We ran r2SCAN+rVV10 on anatase-phase TiO2 with 2 La substituted for Ti and 1 O atom removed in a cell of 16 formula units (lowest in energy of the arrangements tried, cell shape and volume relaxed) (remark: this method missed its lab check; the rutile cell is partly reconstructed; the rutile cell can't hold a distortion that may lower it; the anatase cell is partly reconstructed; these methods wrongly put other TiO2 phases below rutile) and found that its ΔE_tot w.r.t. the rutile-type phase is -33.0 meV per formula unit.

When anatase TiO2 with 1 Ca for Ti and 2 interstitial H in 16 formula units (lowest arrangement found, stress-free) is calculated with r2SCAN+rVV10 (remark: this method missed its lab check; the rutile cell can't hold a distortion that may lower it; these methods wrongly put other TiO2 phases below rutile), the ΔE_tot w.r.t. the rutile-type phase is 4.1 meV per formula unit.

When α-PbO2-type TiO2 with 1 Zn substituted for Ti and 1 O vacancy per 16 formula units (lowest in energy of the arrangements tried, cell shape and volume relaxed) is calculated with HSE06 on r2SCAN+rVV10 geometries (remark: the same calculation in r2SCAN+rVV10 missed its lab check; these methods wrongly put other TiO2 phases below rutile; the α-PbO2-type cell's phonons weren't tested), the ΔE_tot w.r.t. the rutile-type phase is 26.8 meV per formula unit.

When anatase-phase TiO2 with 2 Nd substituted for Ti and 1 O atom removed in a cell of 12 formula units (lowest in energy of the arrangements tried, cell shape and volume relaxed) is calculated with LDA (remark: the same calculation in r2SCAN+rVV10 missed its lab check; the rutile cell is partly reconstructed; the rutile cell can't hold a distortion that may lower it; the anatase cell is partly reconstructed; these methods wrongly put other TiO2 phases below rutile), the ΔE_tot w.r.t. the rutile-type phase is -48.1 meV per formula unit.

When anatase TiO2 with 1 Mg for Ti and 1 O vacancy in 12 formula units (lowest arrangement found, stress-free) is calculated with LDA (remark: the same calculation in r2SCAN+rVV10 missed its lab check; these methods wrongly put other TiO2 phases below rutile), the ΔE_tot w.r.t. the rutile-type phase is -25.8 meV per formula unit.

We ran LDA on an α-PbO2-type (TiO2)_16 cell with Al occupying 1 and Sb occupying 1 of the Ti positions (lowest in energy of the arrangements tried, cell shape and volume relaxed) (remark: the same calculation in r2SCAN+rVV10 missed its lab check; these methods wrongly put other TiO2 phases below rutile; the α-PbO2-type cell's phonons weren't tested) and found that its ΔE_tot w.r.t. the rutile-type phase is -12.2 meV per formula unit.

When brookite TiO2:Zn (1 Zn_Ti + 1 V_O per 8 f.u.) (lowest in energy of the arrangements tried, cell shape and volume relaxed) is calculated with LDA (remark: the same calculation in r2SCAN+rVV10 missed its lab check; these methods wrongly put other TiO2 phases below rutile; the brookite cell's phonons weren't tested), the ΔE_tot w.r.t. the rutile-type phase is -19.1 meV per formula unit.

We ran HSE06 on r2SCAN+rVV10 geometries on GeO2 in its anatase form (cell relaxed at zero pressure) (remark: the same calculation in r2SCAN+rVV10 missed its lab check) and found that its ΔE_tot w.r.t. the rutile-type phase is 201.1 meV per formula unit.

We ran PBEsol on α-PbO2-type TiO2 with 3 Hf substituted for Ti per 8 formula units (disorder modeled by one quasirandom supercell at zero stress) (remark: the same calculation in r2SCAN+rVV10 missed its lab check; these methods wrongly put other TiO2 phases below rutile; the α-PbO2-type cell's phonons weren't tested) and found that its ΔE_tot w.r.t. the rutile-type phase is -30.4 meV per formula unit.

We ran LDA on brookite (TiO2)_16 containing 1 substitutional Zr at Ti positions (cell relaxed at zero pressure) (remark: the same calculation in r2SCAN+rVV10 missed its lab check; these methods wrongly put other TiO2 phases below rutile; the brookite cell's phonons weren't tested) and found that its ΔE_tot w.r.t. the rutile-type phase is -34.6 meV per formula unit.

When brookite TiO2:Mg (1 Mg_Ti + 1 V_O per 16 f.u.) (lowest in energy of the arrangements tried, cell shape and volume relaxed) is calculated with HSE06 on r2SCAN+rVV10 geometries (remark: the same calculation in r2SCAN+rVV10 missed its lab check; these methods wrongly put other TiO2 phases below rutile; the brookite cell's phonons weren't tested), the ΔE_tot w.r.t. the rutile-type phase is -33.8 meV per formula unit.

We ran PBEsol on baddeleyite-type TiO2 with 4 Hf for Ti in 8 formula units (disorder modeled by one quasirandom supercell at zero stress) (remark: not checked against measurements; functionals give different forms of the baddeleyite-type cell; these methods wrongly put other TiO2 phases below rutile; the baddeleyite-type cell's phonons weren't tested) and found that its ΔE_tot w.r.t. the rutile-type phase is -92.2 meV per formula unit.

When anatase-phase TiO2 doped with 3 Ti-site and 1 interstitial Ga per 12-formula-unit cell (lowest in energy of the arrangements tried, cell shape and volume relaxed) is calculated with LDA (remark: the same calculation in r2SCAN+rVV10 missed its lab check; the rutile cell can't hold a distortion that may lower it; these methods wrongly put other TiO2 phases below rutile), the ΔE_tot w.r.t. the rutile-type phase is -12.2 meV per formula unit.

When the α-PbO2 phase of TiO2 with 2 Sc substituting for Ti and 2 Cl for O per 8-formula-unit cell (lowest in energy of the arrangements tried, cell shape and volume relaxed) is calculated with PBEsol (remark: the same calculation in r2SCAN+rVV10 missed its lab check; the α-PbO2-type cell is partly reconstructed; these methods wrongly put other TiO2 phases below rutile; the α-PbO2-type cell's phonons weren't tested), the ΔE_tot w.r.t. the rutile-type phase is -9.4 meV per formula unit.

When (Ba, Ta) co-doped anatase TiO2 (1 Ba_Ti + 2 Ta_Ti in 8 f.u.) (lowest in energy of the arrangements tried, cell shape and volume relaxed) is calculated with PBEsol (remark: the same calculation in r2SCAN+rVV10 missed its lab check; the rutile cell is probably only metastable; the rutile cell is partly reconstructed; these methods wrongly put other TiO2 phases below rutile), the ΔE_tot w.r.t. the rutile-type phase is -121.1 meV per formula unit.

When (Sr, Ta) co-doped anatase TiO2 (1 Sr_Ti + 2 Ta_Ti in 8 f.u.) (lowest in energy of the arrangements tried, cell shape and volume relaxed) is calculated with HSE06 on r2SCAN+rVV10 geometries (remark: the same calculation in r2SCAN+rVV10 missed its lab check; these methods wrongly put other TiO2 phases below rutile), the ΔE_tot w.r.t. the rutile-type phase is -144.0 meV per formula unit.